Simulation summary

* tetragonal Co<sub>3</sub>Pt<sub>2</sub>Al(101) slab (P4/mmm), 10.4 Å film: BLYP net magnetic moment 0.8 μB per atom
* Ca3FeN3 (Cmcm), (001) surface, 7.4 Å film: DFT (PBEsol) net magnetic moment 0.4 μB per atom
* tetragonal Ru<sub>2</sub>CoAl<sub>3</sub>(100) slab (P4/nmm), 6.2 Å film: r2SCAN meta-GGA net magnetic moment 0.2 μB per atom
* Be2Pr2GeO7 (P-421m), (100) surface, 3.8 Å film: HSE06 hybrid DFT (remark: not the ground state) net magnetic moment 0.3 μB per atom
* TbNi2P2 (100) (I4/mmm), d_slab = 5.7 Å: PBEsol+SOC net magnetic moment 1.2 μB per atom
* double perovskite strontium iron molybdenum oxide(100) slab (I4/m), 8.3 Å film: r2SCAN meta-GGA (remark: doubtful) net magnetic moment 0.4 μB per atom
* trigonal IrCo(10-11) slab (P-3m1), 4.4 Å film: HSE06 hybrid DFT net magnetic moment 1.4 μB per atom
* RbMgCrBr<sub>6</sub>, (11-20)-oriented film, about 10 Å thick: r2SCAN meta-GGA net magnetic moment 0.3 μB per atom
* tetragonal Co<sub>4</sub>Pt<sub>4</sub>Ni(110) slab (I4/mmm), 11.2 Å film: r2SCAN meta-GGA net magnetic moment 1.2 μB per atom
* rhombohedral IrRh<sub>2</sub>CoAl<sub>4</sub>(11-20) slab (R-3m), 6.2 Å film: HSE06 hybrid DFT net magnetic moment 0.1 μB per atom
* tetragonal plutonium(III) oxyfluoride (PuOF) (P4/nmm): LDA+U net magnetic moment 1.7 μB per atom
* CoTiRhSe4 (Cm), (010) surface, 7.0 Å film: r2SCAN meta-GGA net magnetic moment 0.3 μB per atom
* Au<sub>5</sub>Ag, (10-10)-oriented film, about 9 Å thick ({11-20} on the underlying hexagonal axes), with Ni for the outermost Au: HSE06 hybrid DFT (remark: doubtful) net magnetic moment 0.3 μB per atom
* monoclinic nickel tungsten oxide (NiWO<sub>4</sub>) (P2/c), (010) face, 16.9 Å film: HLE16 (remark: not the ground state) net magnetic moment 0.3 μB per atom
* cubic RuCoGa<sub>2</sub>(110) slab (Fm-3m), 4.1 Å film: r2SCAN+rVV10 net magnetic moment 0.6 μB per atom
* U2AsN2 (P-3m1), (11-20) surface, 7.6 Å film: DFT (PBEsol) net magnetic moment 0.5 μB per atom
* Co3PtPd2 (C2/m), (100) surface, 21.9 Å film: DFT (PBEsol) net magnetic moment 1.1 μB per atom
* triclinic W<sub>2</sub>Mo<sub>2</sub>Co (P1): DFT (PBEsol) net magnetic moment 0.3 μB per atom
* tetragonal MnFe<sub>3</sub> (P4/mmm): r2SCAN meta-GGA net magnetic moment 1.9 μB per atom
* triclinic KAgReBr<sub>3</sub>Cl<sub>3</sub> (P1): AM05 net magnetic moment 0.3 μB per atom
* monoclinic NpSe<sub>3</sub> (P2<sub>1</sub>/m): HSE06+D3(BJ) net magnetic moment 0.8 μB per atom
* trigonal CsCrVCl<sub>6</sub>(11-20) slab (P312), 6.2 Å film: DFT (PBEsol) net magnetic moment 0.7 μB per atom
* orthorhombic La<sub>2</sub>Ce<sub>4</sub>CoSn<sub>2</sub> (Amm2): DFT (PBEsol) (remark: doubtful) net magnetic moment 0.3 μB per atom
* rhombohedral MgCoO<sub>3</sub>(10-11) slab (R-3), 8.1 Å film: HISS net magnetic moment 0.4 μB per atom
* beta-uranium disilicide(11-20) slab, 6.0 Å film: PBEsol+SOC (remark: doubtful: differences from other cells or methods may come from unequal k-meshes, smearings or other settings) net magnetic moment 0.5 μB per atom
* orthorhombic Sr<sub>3</sub>EuMg<sub>4</sub>Bi<sub>8</sub> (Amm2): r2SCAN meta-GGA net magnetic moment 0.4 μB per atom
* tetragonal Pt<sub>4</sub>NiAg(110) slab (P4/mmm), 7.8 Å film: DFT-LDA net magnetic moment 0.2 μB per atom
* hexagonal Mn<sub>3</sub>CdGe<sub>2</sub> (P6/mmm): r2SCAN meta-GGA net magnetic moment 1.5 μB per atom
* BaGdO3 (R-3c): r2SCAN meta-GGA net magnetic moment 1.2 μB per atom
* orthorhombic Mn<sub>5</sub>Ge(100) slab (Cmmm), 7.4 Å film: optPBE-vdW (remark: doubtful) net magnetic moment 0.9 μB per atom
* cubic K<sub>2</sub>MnI<sub>6</sub> (Fm-3m): DFT (PBEsol) net magnetic moment 0.3 μB per atom
* BaCu3O4 (Cmmm): r2SCAN+D4 net magnetic moment 0.1 μB per atom